DFT results

Within detailed balance with unit sticking on rev-vdW-DF2, adsorbed H₂O on the Al/Cu-terminated (001) facet of the η2 phase of CuAl (lattice parameters a > c > b) (remark: this method missed its lab check on binding energies) is found to have a log10(k_des/s⁻¹) at 200 °C of 8.1, a log10(k_des/s⁻¹) at 300 °C of 9.4 and a log10(k_des/s⁻¹) at 400 °C of 10.2.
SiF₂I₂ adsorbed on the Si/Ti-terminated Ti₅Si₃(0001) surface was studied in detailed balance with unit sticking on r²SCAN+rVV10//rev-vdW-DF2 (remark: the same calculation in rev-vdW-DF2 missed its lab check on binding energies; run without spin, with rev-vdW-DF2's change with spin added; the program warned about an electronic state; an adsorbate has partly split), where its log10(k_des/s⁻¹) at 200 °C equals -11.1, its log10(k_des/s⁻¹) at 300 °C equals -6.2 and its log10(k_des/s⁻¹) at 400 °C equals -2.8.
CO adsorbed on Rh(100) was studied in detailed balance with unit sticking on optB88-vdW//rev-vdW-DF2 (remark: the same calculation in rev-vdW-DF2 missed its lab check on binding energies), where its log10(k_des/s⁻¹) at 200 °C equals -5.5, its log10(k_des/s⁻¹) at 300 °C equals -1.8 and its log10(k_des/s⁻¹) at 400 °C equals 0.7.
Within detailed balance with unit sticking on RPBE//rev-vdW-DF2, AlH(N(CH3)2)2 adsorbed on Al/Cu-terminated θ-CuAl2(101) (remark: the same calculation in rev-vdW-DF2 missed its lab check on binding energies) is found to have a log10(k_des/s⁻¹) at 200 °C of 11.2, a log10(k_des/s⁻¹) at 300 °C of 12.6 and a log10(k_des/s⁻¹) at 400 °C of 13.5.
BH2N(C(CH3)(NCH3))(CH3) adsorbed on Co(0001) was studied in detailed balance with unit sticking on r²SCAN+rVV10//rev-vdW-DF2 (remark: the same calculation in rev-vdW-DF2 missed its lab check on binding energies; a lower, chelated state may have been missed), where its log10(k_des/s⁻¹) at 400 °C equals -0.6.
Within detailed balance with unit sticking on rev-vdW-DF2, Ti(CH3CH(CH3)O)4 adsorbed on Si-terminated C54-TiSi2(111) (remark: this method missed its lab check on binding energies) is found to have a log10(k_des/s⁻¹) at 200 °C of 1.3, a log10(k_des/s⁻¹) at 300 °C of 4.7 and a log10(k_des/s⁻¹) at 400 °C of 7.0.
Within detailed balance with unit sticking on r²SCAN+rVV10//rev-vdW-DF2, C₂H₄* on Al-terminated NiAl(100) (remark: the same calculation in rev-vdW-DF2 missed its lab check on binding energies) is found to have a log10(k_des/s⁻¹) at 200 °C of -3.6, a log10(k_des/s⁻¹) at 300 °C of -0.2 and a log10(k_des/s⁻¹) at 400 °C of 2.2.
Within detailed balance with unit sticking on rev-vdW-DF2, SiH₃OCH₃ bound to the Si-terminated (210) face of HfSi (unit cell with b < c < a) (remark: this method missed its lab check on binding energies) is found to have a log10(k_des/s⁻¹) at 200 °C of 0.3, a log10(k_des/s⁻¹) at 300 °C of 3.3 and a log10(k_des/s⁻¹) at 400 °C of 5.4.